DFT (PBE) gives As2 Ba1 O1 Ti2 in No. 123 a density of states within about 0.4 eV of the Fermi energy of 0.607 states/eV per atom.
DFT-LDA gives N substituting for O in Ba2CaOsO6 in Fm-3m (8.33% N) (remark: doubtful: the cells may be in different spin or electronic states, so their differences needn't come from the stated change) a density of states within about 0.4 eV of the Fermi energy of 0.365 states/eV per atom, a spin polarisation near the Fermi level of 19.57 %, a M_tot per cell of 1.105 Bohr magnetons and a largest single-site spin moment (m_max) of 0.938 Bohr magnetons.